## the reaction Al(Me-amd)(CH3)2* → Al(Me-amd)(CH3)* + CH3* on Al/Ni-terminated NiAl(110), Me-amd: N,N'-dimethylacetamidinate
optB88-vdW//rev-vdW-DF2 results
remark: the same calculation in rev-vdW-DF2 missed its lab check
barrier height from the adsorbed reactant to the transition state: 0.25 eV
E_a,app (from the gas-phase reactant): -1.22 eV

## reaction CCHCHCHC* → CHCHC* + CHC* on Al-terminated γ-TiAl(110)
optB88-vdW//rev-vdW-DF2 results
remark: the same calculation in rev-vdW-DF2 missed its lab check; a much lower path may exist
barrier height from the adsorbed reactant to the transition state: 1.47 eV

## *SiH3N(C(CH3)(NCH3))(CH3) → *Me-amd + *SiH3 over Cu(111), Me-amd: N,N'-dimethylacetamidinate
rev-vdW-DF2 results
remark: this method missed its lab check; it probably has a faster way to split
barrier height from the adsorbed reactant to the transition state: 0.42 eV
E_a,app (from the gas-phase reactant): -0.47 eV

## the reaction MoO2Cl2* → MoOCl2* + O* on Mo(110) precovered with 7.1 NH per nm², 1.12 nm² cell
RPBE//rev-vdW-DF2 results
remark: the layer rearranges into a higher form than its reference, and a lower one may exist; an adsorbed state may be short-lived; it may split as it lands; the layer has a lower arrangement that the search missed; the search may have missed a lower arrangement of the layer
barrier height from the adsorbed reactant to the transition state: 0.38 eV

## dissociation of Mo(NH2)I2* into MoI2* and NH2* on Mo/N-terminated β-Mo2N(001)
r2SCAN+rVV10//rev-vdW-DF2 results
remark: the same calculation in rev-vdW-DF2 missed its lab check; the program warned about an electronic state; the barrier may be far too high, as the path may not begin at the reactant's lowest pose
barrier height from the adsorbed reactant to the transition state: 0.86 eV

## CHCHC(CC)CHCHCC* → CCHC(CC)CHCHCC* + H* on Ru(0001)
optB88-vdW//rev-vdW-DF2 results
remark: the same calculation in rev-vdW-DF2 missed its lab check
barrier height from the adsorbed reactant to the transition state: 0.42 eV

## the reaction RhCp(CO)2* → Rh(CO)2* + (Cp)* on Rh(111) precovered with 5.7 NH per nm², 1.57 nm² cell
r2SCAN+rVV10//rev-vdW-DF2 results
remark: the same calculation in rev-vdW-DF2 missed its lab check on clean surfaces' barriers; the barrier may be too high, as the path starts above the reactants' lowest state; DFT didn't follow the whole path; the slab's lower magnetic state isn't used
barrier height from the adsorbed reactant to the transition state: 0.99 eV
E_a,app (from the gas-phase reactant): -1.94 eV

## the reaction Ta(NH3)Cl3* → Ta(NH2)Cl3* + H* on N-terminated ε-TaN(10-11)
optB88-vdW//rev-vdW-DF2 results
remark: the same calculation in rev-vdW-DF2 missed its lab check; further bonds break past the saddle
barrier height from the adsorbed reactant to the transition state: 0.70 eV

## the reaction MoOCl3* → MoOCl2* + Cl* on Si-terminated Mo3Si(110)
rev-vdW-DF2 results
remark: this method missed its lab check
barrier height from the adsorbed reactant to the transition state: 0.14 eV
E_a,app (from the gas-phase reactant): -3.10 eV

## the reaction CH2C* → CH2* + C* on Si-terminated TaSi2(10-12)
RPBE//rev-vdW-DF2 results
barrier height from the adsorbed reactant to the transition state: 1.16 eV

## cyclo[CH2CH2CH2CHCH]* -> cyclo[CH2CH2CHCHCH]* + H* on Si-terminated NiSi2(111)
RPBE//rev-vdW-DF2 results
barrier height from the adsorbed reactant to the transition state: 1.06 eV
E_a,app (from the gas-phase reactant): 0.78 eV

## the reaction SiCl2F* → SiClF* + Cl* on Si-terminated C49-TiSi2(021) (axes a < c < b)
optB88-vdW//rev-vdW-DF2 results
remark: the same calculation in rev-vdW-DF2 missed its lab check; the barrier may be too low, as DFT didn't follow the whole path
barrier height from the adsorbed reactant to the transition state: 0.52 eV